Relaxed structures from a DFT study of the ligand transfer F* + B(CH3)3 → CH3* + BF(CH3)2, which hands CH3 to a top Al atom (originally bonded to 5 F) on α-AlF3(01-12) at its fivefold site

They can include metastable forms and reference structures, such as a clean host or a free molecule. Learned potentials proposed many of the starting structures, and made any amorphous part.

A slab (Al48BC3F144H9), relaxed in r2SCAN+rVV10 with the first 56 atoms held:
205
Lattice="13.872 0 0 0.5614 13.8607 0 0 0 27.5" pbc="T T F"
F 6.68 0.451 6
F 13.616 0.451 6.001
F 3.353 3.916 6
F 10.285 3.914 6.001
F 6.958 7.379 6.001
F 13.898 7.383 6
F 3.633 10.847 6
F 10.57 10.849 6
F 1.965 0.369 7.363
F 8.901 0.369 7.363
F 3.991 1.794 7.396
F 10.927 1.794 7.397
F 5.574 3.834 7.363
F 12.509 3.834 7.362
F 0.663 5.26 7.395
F 7.6 5.259 7.396
F 2.246 7.3 7.363
F 9.181 7.299 7.362
F 4.272 8.725 7.396
F 11.207 8.725 7.395
F 5.854 10.765 7.363
F 12.791 10.765 7.363
F 0.944 12.19 7.396
F 7.88 12.19 7.396
Al 0.153 0.141 7.579
Al 7.089 0.141 7.579
Al 3.762 3.606 7.579
Al 10.697 3.606 7.58
Al 0.434 7.072 7.579
Al 7.37 7.071 7.579
Al 4.042 10.536 7.579
Al 10.978 10.537 7.579
Al 3.605 0.18 7.966
Al 10.541 0.18 7.967
Al 0.277 3.646 7.966
Al 7.214 3.645 7.967
Al 3.886 7.111 7.966
Al 10.822 7.111 7.965
Al 0.559 10.576 7.966
Al 7.494 10.576 7.966
F 6.93 1.913 8.076
F 13.866 1.913 8.076
F 2.002 3.298 8.083
F 8.938 3.297 8.086
F 3.603 5.378 8.076
F 10.539 5.378 8.075
F 5.611 6.763 8.085
F 12.546 6.763 8.082
F 7.211 8.843 8.075
F 14.147 8.843 8.077
F 2.283 10.227 8.084
F 9.219 10.228 8.083
F 3.883 12.308 8.076
F 10.819 12.308 8.077
F 5.891 13.693 8.084
F 12.827 13.693 8.084
F 4.142 3.339 9.419
F 11.062 3.352 9.45
F 0.813 6.804 9.422
F 7.747 6.807 9.424
F 4.42 10.27 9.424
F 11.356 10.266 9.421
F 1.094 13.731 9.422
F 8.028 13.733 9.422
F 3.293 0.603 9.615
F 10.228 0.601 9.615
F 6.915 4.074 9.616
F 13.841 4.071 9.613
F 3.573 7.536 9.615
F 10.511 7.522 9.618
F 7.181 10.999 9.615
F 14.117 11 9.615
F 5.457 0.597 10.88
F 12.395 0.59 10.877
F 0.679 2.011 10.874
F 7.604 2.014 10.877
F 2.135 4.066 10.867
F 9.073 4.063 10.933
F 4.277 5.484 10.881
F 11.214 5.476 10.921
F 5.737 7.532 10.879
F 12.674 7.525 10.877
F 0.948 8.946 10.88
F 7.883 8.948 10.881
F 2.41 10.993 10.879
F 9.345 10.993 10.878
F 4.556 12.411 10.884
F 11.492 12.405 10.874
Al 0.275 0.275 11.138
Al 7.21 0.276 11.138
Al 3.882 3.743 11.135
Al 0.553 7.205 11.139
Al 7.489 7.207 11.141
Al 4.162 10.672 11.141
Al 11.097 10.669 11.137
Al 10.827 3.735 11.199
Al 10.681 0.272 11.347
Al 0.424 3.742 11.343
Al 7.352 3.745 11.35
Al 3.743 0.28 11.351
Al 4.024 7.212 11.351
Al 10.961 7.206 11.357
Al 0.697 10.674 11.35
Al 7.632 10.676 11.35
F 3.492 2.044 11.613
F 10.433 2.025 11.627
F 5.595 3.419 11.597
F 12.556 3.4 11.608
F 7.096 5.511 11.613
F 14.044 5.506 11.614
F 2.271 6.888 11.612
F 9.204 6.89 11.616
F 3.774 8.975 11.615
F 10.709 8.973 11.609
F 12.815 10.35 11.611
F 5.878 10.352 11.612
F 7.381 12.438 11.614
F 14.321 12.437 11.615
F 2.552 13.814 11.613
F 9.487 13.81 11.61
F 6.905 0.739 12.876
F 13.838 0.74 12.875
F 3.586 4.208 12.873
F 10.578 4.158 12.947
F 7.18 7.677 12.876
F 14.121 7.676 12.875
F 3.855 11.135 12.88
F 10.79 11.132 12.876
F 4.13 0.006 13.071
F 0.846 3.467 13.054
F 7.693 3.462 13.065
F 4.411 6.944 13.073
F 11.355 6.963 13.074
F 1.088 10.402 13.07
F 8.019 10.402 13.071
F 11.63 13.828 13.064
F 2.118 0.636 14.425
F 9.054 0.621 14.433
F 4.274 2.141 14.402
F 11.219 2.095 14.372
F 12.707 4.115 14.37
F 0.964 5.617 14.392
F 7.867 5.61 14.401
F 2.402 7.579 14.431
F 9.332 7.576 14.43
F 4.545 9.076 14.428
F 11.489 9.074 14.429
F 6.005 11.031 14.423
F 12.943 11.033 14.409
F 1.222 12.54 14.407
F 8.154 12.534 14.41
Al 0.376 0.416 14.523
Al 7.308 0.41 14.524
Al 3.986 3.878 14.523
F 5.724 4.102 14.458
Al 0.659 7.35 14.522
Al 7.592 7.345 14.523
Al 4.262 10.813 14.53
Al 11.201 10.807 14.524
Al 10.967 3.845 14.665
Al 3.884 0.399 14.911
Al 10.825 0.384 14.889
Al 0.573 3.873 14.879
Al 7.494 3.857 14.898
Al 4.165 7.326 14.919
Al 11.101 7.323 14.912
Al 0.833 10.796 14.909
Al 7.77 10.79 14.912
F 9.261 3.512 15.001
F 5.681 0.079 15.094
F 12.626 0.082 15.106
F 0.244 2.069 15.113
F 7.17 2.05 15.137
F 2.364 3.544 15.09
F 3.847 5.526 15.123
F 10.778 5.546 15.102
F 5.964 7.019 15.097
F 12.91 7.014 15.1
F 0.524 8.997 15.129
F 7.457 8.992 15.13
F 2.633 10.491 15.101
F 9.572 10.485 15.095
F 4.134 12.459 15.134
F 11.077 12.45 15.139
H 11.904 3.132 16.312
F 3.6 0.827 16.492
F 10.538 0.792 16.49
F 0.312 4.289 16.472
F 7.271 4.272 16.495
F 3.885 7.727 16.507
F 10.828 7.734 16.501
F 0.536 11.221 16.489
F 7.487 11.213 16.495
H 10.253 3.712 16.963
C 11.3 3.486 17.163
H 11.806 4.386 17.518
H 13.583 1.85 17.683
B 11.431 2.291 18.219
H 12.646 0.464 18.305
C 12.798 1.546 18.379
H 9.274 2.154 18.759
C 10.258 2.064 19.223
H 13.183 1.708 19.392
H 10.315 1.118 19.763
H 10.305 2.862 19.977

A slab (Al48BC3F144H9), relaxed in r2SCAN+rVV10 with the first 56 atoms held:
205
Lattice="13.872 0 0 0.5614 13.8607 0 0 0 27.5" pbc="T T F"
F 6.68 0.451 6
F 13.616 0.451 6.001
F 3.353 3.916 6
F 10.285 3.914 6.001
F 6.958 7.379 6.001
F 13.898 7.383 6
F 3.633 10.847 6
F 10.57 10.849 6
F 1.965 0.369 7.363
F 8.901 0.369 7.363
F 3.991 1.794 7.396
F 10.927 1.794 7.397
F 5.574 3.834 7.363
F 12.509 3.834 7.362
F 0.663 5.26 7.395
F 7.6 5.259 7.396
F 2.246 7.3 7.363
F 9.181 7.299 7.362
F 4.272 8.725 7.396
F 11.207 8.725 7.395
F 5.854 10.765 7.363
F 12.791 10.765 7.363
F 0.944 12.19 7.396
F 7.88 12.19 7.396
Al 0.153 0.141 7.579
Al 7.089 0.141 7.579
Al 3.762 3.606 7.579
Al 10.697 3.606 7.58
Al 0.434 7.072 7.579
Al 7.37 7.071 7.579
Al 4.042 10.536 7.579
Al 10.978 10.537 7.579
Al 3.605 0.18 7.966
Al 10.541 0.18 7.967
Al 0.277 3.646 7.966
Al 7.214 3.645 7.967
Al 3.886 7.111 7.966
Al 10.822 7.111 7.965
Al 0.559 10.576 7.966
Al 7.494 10.576 7.966
F 6.93 1.913 8.076
F 13.866 1.913 8.076
F 2.002 3.298 8.083
F 8.938 3.297 8.086
F 3.603 5.378 8.076
F 10.539 5.378 8.075
F 5.611 6.763 8.085
F 12.546 6.763 8.082
F 7.211 8.843 8.075
F 14.147 8.843 8.077
F 2.283 10.227 8.084
F 9.219 10.228 8.083
F 3.883 12.308 8.076
F 10.819 12.308 8.077
F 5.891 13.693 8.084
F 12.827 13.693 8.084
F 4.142 3.339 9.419
F 11.062 3.352 9.45
F 0.813 6.804 9.422
F 7.747 6.807 9.424
F 4.42 10.27 9.424
F 11.356 10.266 9.421
F 1.095 13.731 9.422
F 8.028 13.733 9.422
F 3.293 0.603 9.615
F 10.228 0.602 9.615
F 6.915 4.073 9.616
F 13.841 4.071 9.613
F 3.573 7.536 9.615
F 10.511 7.523 9.618
F 7.181 10.999 9.615
F 14.117 10.999 9.615
F 5.457 0.597 10.88
F 12.395 0.59 10.877
F 0.68 2.011 10.874
F 7.605 2.014 10.878
F 2.136 4.067 10.868
F 9.073 4.063 10.935
F 4.277 5.484 10.88
F 11.214 5.475 10.92
F 5.737 7.532 10.878
F 12.674 7.525 10.876
F 0.948 8.946 10.88
F 7.883 8.947 10.882
F 2.41 10.993 10.879
F 9.345 10.993 10.879
F 4.557 12.412 10.883
F 11.492 12.405 10.874
Al 0.275 0.275 11.138
Al 7.211 0.276 11.138
Al 3.883 3.743 11.135
Al 0.552 7.205 11.139
Al 7.489 7.207 11.141
Al 4.162 10.673 11.14
Al 11.097 10.668 11.138
Al 10.827 3.735 11.199
Al 10.681 0.272 11.347
Al 0.424 3.742 11.344
Al 3.743 0.281 11.351
Al 7.352 3.745 11.351
Al 4.024 7.212 11.35
Al 10.96 7.206 11.356
Al 0.697 10.674 11.35
Al 7.632 10.675 11.351
F 3.492 2.044 11.613
F 10.434 2.025 11.627
F 5.595 3.419 11.597
F 12.557 3.4 11.608
F 7.095 5.511 11.613
F 14.044 5.505 11.614
F 2.271 6.888 11.612
F 9.204 6.89 11.616
F 3.774 8.975 11.615
F 10.709 8.973 11.609
F 12.815 10.35 11.611
F 5.878 10.352 11.613
F 7.382 12.438 11.614
F 14.321 12.437 11.615
F 2.552 13.813 11.613
F 9.487 13.809 11.61
F 6.906 0.739 12.876
F 13.838 0.74 12.875
F 3.589 4.208 12.874
F 10.58 4.159 12.947
F 7.179 7.675 12.877
F 14.118 7.676 12.874
F 3.855 11.137 12.879
F 10.79 11.132 12.876
F 4.131 0.006 13.07
F 0.847 3.468 13.055
F 7.689 3.464 13.068
F 4.413 6.943 13.071
F 11.354 6.963 13.073
F 1.088 10.402 13.07
F 8.019 10.401 13.071
F 11.631 13.827 13.064
F 2.119 0.635 14.424
F 9.056 0.62 14.433
F 4.274 2.141 14.4
F 11.221 2.094 14.371
F 12.708 4.115 14.371
F 0.964 5.617 14.396
F 7.864 5.609 14.41
F 2.401 7.581 14.42
F 9.33 7.575 14.429
F 4.546 9.077 14.421
F 11.489 9.074 14.426
F 6.005 11.031 14.425
F 12.944 11.033 14.41
F 1.223 12.539 14.406
F 8.155 12.533 14.408
Al 0.377 0.415 14.523
Al 7.309 0.409 14.524
Al 3.986 3.879 14.525
F 5.724 4.103 14.471
Al 7.59 7.345 14.525
Al 0.659 7.35 14.521
Al 4.262 10.813 14.529
Al 11.201 10.806 14.524
Al 10.969 3.844 14.665
Al 3.885 0.399 14.91
Al 10.827 0.383 14.888
Al 0.573 3.873 14.882
Al 7.496 3.854 14.902
Al 4.161 7.329 14.914
Al 11.1 7.323 14.911
Al 0.834 10.796 14.91
Al 7.771 10.79 14.913
F 9.263 3.509 14.996
F 5.681 0.078 15.093
F 12.626 0.081 15.106
F 7.171 2.048 15.137
F 0.245 2.068 15.112
F 2.365 3.544 15.092
F 3.845 5.529 15.122
F 10.777 5.546 15.101
F 5.961 7.022 15.099
F 12.91 7.014 15.098
F 0.525 8.996 15.13
F 7.458 8.992 15.132
F 2.634 10.49 15.101
F 9.572 10.485 15.094
F 4.134 12.46 15.133
F 11.077 12.45 15.139
H 11.901 3.13 16.311
F 3.602 0.827 16.491
F 10.538 0.794 16.489
F 0.311 4.285 16.475
F 7.287 4.258 16.504
F 3.874 7.738 16.499
F 10.826 7.736 16.499
F 0.537 11.222 16.489
F 7.491 11.214 16.495
H 10.253 3.726 16.957
C 11.295 3.484 17.161
H 11.81 4.376 17.524
H 13.535 1.776 17.649
B 11.404 2.279 18.209
H 12.613 0.446 18.401
C 12.766 1.529 18.382
H 9.241 2.162 18.728
C 10.22 2.062 19.202
H 13.178 1.776 19.368
H 10.262 1.115 19.742
H 10.267 2.859 19.957
